## free-standing (01-11) film of hexagonal La2O3, space group P-3m1, 6 cation layers thick, indexing cell 3.9 × 3.9 × 6.1 Å, surface cell 2×1, HF coverage per face: 3 per 55 Å²
r²SCAN+rVV10 results
remark: not checked against measurements
surface stress along the cell's 7.86 Å edge (positive if tensile): 1.33 N/m
surface stress perpendicular to the cell's 7.86 Å edge (positive if tensile): 1.03 N/m
magnitude of the shear surface stress along the cell's 7.86 Å edge: 0.19 N/m

## zinc-blende gallium monoarsenide, tellurium–hydrogen defect pair (Te_As–H_i), most stable geometry for each charge state
DD-r²SCAN results
remark: the pair may not be bound
relaxation volume (charge +2, Fermi level at the valence band top): 27.8 Å³
relaxation volume (charge +2, Fermi level at the conduction band bottom): 64.1 Å³
slope of the formation energy with tensile biaxial strain in the (001) plane (charge +2, Fermi level at the valence band top, minimum over orientations): -154 meV/%
slope of the formation energy with tensile biaxial strain in the (001) plane (charge +2, Fermi level at the valence band top, maximum over orientations): -139 meV/%
slope of the formation energy with tensile strain under uniaxial stress along [110] (charge +2, Fermi level at the valence band top, minimum over orientations): -90 meV/%
slope of the formation energy with tensile strain under uniaxial stress along [110] (charge +2, Fermi level at the valence band top, maximum over orientations): -62 meV/%

## solid Zn2(C9H20N3)2(hmds)2 (C9H20N3 has SMILES CCN(CC)C(=[N-])N(CC)CC), molecular crystal, space group P-1, 2 formula units per primitive cell
rev-vdW-DF2 results
mean Zn-N bond length: 1.951 Å
shortest intermolecular C-H contact: 2.70 Å
shortest intermolecular H-H contact: 2.14 Å
shortest intermolecular C-C contact: 3.60 Å

## amorphous InGaZnO_x (In/Ga/Zn molar ratio 3/2/1), O atom (neighbours Ga at 2.00 Å (which has 6 O), Zn at 2.02 Å (4 O), In at 2.19 Å (5 O), In at 2.35 Å (5 O)), pristine, quenched model 2, 1 eV broadening, energies calibrated against the measured ZnO peak
LAK with a full core hole on r²SCAN geometries results
remark: not checked against measurements; a learned potential made the glass
peak cross-section of the O K-edge absorption (1st of 3 peaks): 0.56 Mb
peak cross-section of the O K-edge absorption (2nd of 3 peaks): 0.78 Mb
peak cross-section of the O K-edge absorption (3rd of 3 peaks): 0.94 Mb

## TiO2 in non-crystalline form, reaction Ti-O + CH3OH → Ti-OCH3 + H-O of one molecule with one Ti-O bond, product of attack on Ti with 5 O ligands, at one bond of length 2.08 Å selected for a low TS, leaving O attached to 2 Ti at 143° relative to the bond
r²SCAN+rVV10 results
remark: a learned potential made the glass; other bonds change too; the attacked bond doesn't fully break
distance from the attacked Ti to the leaving O: 2.31 Å
distance from the attacked Ti to the molecule's O: 2.03 Å
distance from the molecule's O to the transferred H: 2.65 Å
distance from the leaving O to the transferred H: 0.99 Å

## gaseous Ru(cod)(CO)3, name: tricarbonyl(1,5-cyclooctadiene)ruthenium
G0W0@ωB97X-D3(BJ)//ωB97X-D3(BJ) results
remark: not checked against measurements
binding energy of occupied level 31 (counted from the highest, with levels of like energy grouped): 34.3 eV

## Co diffusion along the Σ13 (31-40)[0001] symmetric tilt grain boundary in hcp Ru
DFT (PBEsol) results
remark: the same calculation in r2SCAN missed its lab check
energy of the substitutional Co above the most stable state of Co there: 0.00 eV
energy of the pair of substitutional Co and a vacancy on Ru sites above the most stable state of Co there: 1.25 eV
energy of the Co interstitial or interstitialcy above the most stable state of Co there: 1.17 eV

## OH adsorbed on fluorinated bixbyite Y2O3(111), with 9.3 F per nm², coverage 0.52 per nm², intact
r²SCAN+rVV10 results
remark: a self-trapped state could be lower; the gap nearly closes, so it's sensitive to the cell and method; one of several forms of this termination; a bond of the surface opens
net Bader charge on the adsorbate: -0.78 e
vacuum level shift on adsorption: 0.93 eV
magnitude of the adsorbate's Hirshfeld spin moment: 0.00 μB

## vacant Si site near the boundary between Si4O5N2 and a Si(001) substrate, 2.1 Å deep on the Si side of interface 1, 4 Si bonds at the site
TASK results
remark: one site in one model; a nearby site is lower; a lower state of another sort isn't counted; a broken-symmetry spin state; the same calculation in HSE06 missed its lab check
transition level above valence band of Si (+1/0): 0.14 eV
transition level above valence band of Si (0/-1): 0.60 eV

## HfO2 in Pca21, Si on Hf's site next to Si on Hf's site, charge -2, C1 symmetry, local vibrational mode: the 6th highest of 7
r2SCAN meta-GGA results
remark: may lie within the host's longitudinal optical band
share of the mode's kinetic energy (on an O 1.67 Å from the defect's Si): 0.04

## O-vacancy–2H complex near the interface of an orthorhombic Hf0.5Zr0.5O2(100) layer on amorphous Al2O3, at a depth of 0.0 Å in amorphous Al2O3 from interface 1
r2SCAN meta-GGA results
remark: one site in one model; a lower structure may be missing; not checked against measurements
passivation reaction energy (negative if exothermic) exchanging atoms with H2 molecules (Fermi level at mid-gap of orthorhombic Hf0.5Zr0.5O2): -0.40 eV

## ZrN in Fm-3m, cleavage on the (110) plane
r2SCAN meta-GGA results
remark: this method missed its lab check; r2SCAN probably overstates the clean faces' magnetism; leaves out plastic flow and lattice trapping
Griffith mode-I fracture toughness (lowest over the crack front's directions): 1.33 MPa m^0.5
Griffith mode-I fracture toughness (highest over the crack front's directions): 1.40 MPa m^0.5

## amorphous ternary oxide containing indium and zinc in a mole ratio of 1 to 2, O atom (bonded to 2 In and 3 Zn at 1.96 to 2.46 Å), pristine, quenched model 7
LAK on r²SCAN geometries results
remark: such values missed their lab check; a learned potential made the glass
quadrupole coupling C_Q of ¹⁷O: -2.06 MHz

## bilayer of ZrSSe (Se-Zr-S from the bottom) on ZrSSe (S-Zr-Se from the bottom) in AbC BcA stacking, bottom-up stacking notation, uppercase anions
HSE06 on r²SCAN+rVV10 geometries results
remark: not checked against measurements
valence band maximum relative to the vacuum above (at Γ): -6.392 eV
share of the valence band maximum on layer 1 from the bottom: 50 %
share of the valence band maximum on layer 2 from the bottom: 50 %
conduction band minimum relative to the vacuum above (at M): -5.035 eV
share of the conduction band minimum on layer 1 from the bottom: 50 %
share of the conduction band minimum on layer 2 from the bottom: 50 %

## Ru(dmbd)(CO)3 adsorbed on Al-terminated RuAl(100) precovered with 14.9 Al per nm², 1.61 nm² cell, dmbd: 2,3-dimethylbutadiene
rev-vdW-DF2 results
remark: this method missed its lab check on clean surfaces; the surface itself rearranges; an adsorbed state may be short-lived; the layer is metastable
adsorption energy (negative if bound): -2.11 eV
change in adsorption energy from the clean surface (positive if weaker): -0.83 eV

## single Hf adatom at an A step (with a square microfacet) of Rh(111)
transition-state theory on r²SCAN+rVV10 with PBEsol's prefactor results
remark: this method missed its lab check on barriers; the slab's magnetism may be an artefact; the prefactor is assumed, and may be tenfold off
rate per path of descending the step by exchange (25 °C): 3.4e+06 s⁻¹
rate per path of descending the step by exchange (100 °C): 4.8e+07 s⁻¹
rate per path of descending the step by exchange (250 °C): 9.9e+08 s⁻¹
rate per path of descending the step by exchange (400 °C): 5.3e+09 s⁻¹

## a-HfO2 on a-SiO2, Hf atom (bonded to 5 O at 1.93 to 2.19 Å and 1 H at 2.32 Å; bonded to the added H; 1.4 Å into the amorphous HfO2 from the interface) at an O vacancy with added H (charge +1; at the interface) in a stack
PBEsol ΔSCF on HSE06 geometries results
remark: atoms' shifts narrowly missed their lab check; one small model of the interface; the frozen core made Hf's shifts 21% too large in test molecules
core-level Hf 4f binding-energy shift (relative to the mean line inside the amorphous HfO2 without the defect): 0.22 eV
initial-state part of the Hf 4f shift (relative to the mean line inside the amorphous HfO2 without the defect): 0.07 eV
final-state (screening) part of the Hf 4f shift (relative to the mean line inside the amorphous HfO2 without the defect): 0.15 eV

## α-Al2O3 in R-3c, Cl on O's site next to Ga on Al's site, charge 0, spin 1/2, about C1 symmetry, nucleus: Al with 5 O at 1.78 to 2.00 Å and 1 Cl at 2.13 Å, 4.18 Å from the atom with the most spin
r²SCAN on HSE06 geometries results
remark: this charge is never the stable one
quadrupole coupling eQVzz/h of ²⁷Al: -4.55 MHz
net spin on the atom (in its Voronoi cell): 0.005 electrons

## borosilicate glass with four B to 15 Si (modelled as Si30B8O72), reaction Si-O + H2 → Si-H + H-O of one molecule with one Si-O bond, at one 1.63 Å bond picked as typical, with the attacked Si bonded to 4 O, and the leaving O to 2 Si at an angle of 126° to the bond
rev-vdW-DF2 on r²SCAN+rVV10 geometries results
remark: not checked against measurements; the glass is a bond-switching model
energy of the molecule beside the bond before it reacts (relative to the free gas and the empty glass): -0.04 eV

## gas-phase dissociation SbMe2(OiPr) → SbMe2 + OiPr
r²SCAN-D4//ωB97X-D3(BJ) results
remark: not checked against measurements
bond dissociation energy at 0 K: 2.85 eV

## ZnInGaO4 (IGZO) in R3m, No. 160, phosphorus dopant on a zinc site (PZn), modeled as ordered, charge state q = +3
HSE06 (partly with r²SCAN force constants) + T-matrix results
remark: not checked against measurements; the defect's scattering is probably a little low; a charged defect's resonance can depend on the cell's size; the real, disordered material conducts heat much less well
lowest resonant phonon-scattering frequency (sharp or broad, from the scattering phase shifts): 2.6 THz

## monoclinic (P21/c) Hf0.5Zr0.5O2 with Y on 3.12% of cation sites and F on 1.56% of anion sites, zero pressure, one Zr16Hf15YO63F SQS
HSE06 hybrid DFT results
remark: not checked against measurements
shortest edge of the pseudocubic cell: 5.151 Å
middle edge of the pseudocubic cell: 5.192 Å
longest edge of the pseudocubic cell: 5.323 Å

## AlH3(N(CH3)3) adsorbed on Al-terminated Al3Ti(110) precovered with 10.0 Cl per nm², 1.4 nm² surface supercell
RPBE//rev-vdW-DF2 results
remark: the same calculation in rev-vdW-DF2 missed its lab check on clean surfaces; the surface itself rearranges; an adsorbed state may be short-lived; it may split as it lands; the layer has a lower arrangement that the search missed; may include a further rebuilding of the surface
adsorption energy (negative if bound): 0.23 eV
change in adsorption energy from the clean surface (positive if weaker): 0.86 eV

## IrAl3 (0001) in P63/mmc, No. 194, Na3As structure type, stepped 15.5 Å slab, surface cell 8.53 Å × 8.53 Å, γ = 60°, on one slab face, the Al site 0.84 Å beneath the outermost atom
r2SCAN meta-GGA results
remark: r2SCAN probably overstates the clean faces' magnetism; may depend on the slab's thickness
Bader charge: 1.85 e
shortest Al-Ir distance: 2.497 Å